Computed values

According to r2SCAN on r2SCAN+rVV10 geometries, a freestanding TiO2 thin film with (100) surfaces and 8 cation layers derived from the orthorhombic α-PbO2-type structure (Pbcn) (indexed on a 4.5 × 5.5 × 4.9 Å cell, bare) (remark: not checked against measurements; these methods wrongly put other TiO2 phases below rutile) has an energy above the bulk P42/mnm rutile phase of 289.7 meV per cation and an excess energy of the underlying bulk polymorph over bulk rutile (P42/mnm) of -19.5 meV per cation.